formula	space group	method	remark	result
rhombohedral CrNaO$_{2}$	R3m	r2SCAN+U	-	ρ 4.31 g/cm^3; formation energy with respect to competing phases 44 meV per atom
Ti3Bi	Pm-3n	r²SCAN	-	maximum local magnetic moment 0.62 μ_B; μ$_{0M}$ 0.41 T; modulus of the electron spin polarization P(E$_{F}$) 2 %; energy change from FM to the most stable non-FM ordering 23 meV per magnetic atom
monoclinic V$_{2}$NaF$_{6}$	C2/m	r2SCAN+rVV10	the magnetic order is undecided	magnetic moment 0.56 μB per atom
tetragonal Al$_{4}$Cu$_{4}$Mn$_{4}$Y	I4/mmm	r²SCAN	-	ρ 5.71 g/cm^3; cohesion energy 3.85 eV/atom; total density of states (TDOS) at E$_{F}$ 0.386 per eV per atom
cubic AuZr$_{3}$N	Pm$\bar{3}$m	r²SCAN	-	E$_{form}$ -1.07 eV/atom
A15 IrV$_{3}$	Pm$\bar{3}$n	PBE	-	G 123 GPa; elastic modulus 316 GPa
orthorhombic CrCuCsF$_{6}$	Imma	r2SCAN+U	-	theoretical minimum direct band gap 0.97 eV
W7Al	P4/mmm	r²SCAN	-	magnetic moment 0.00 μB per atom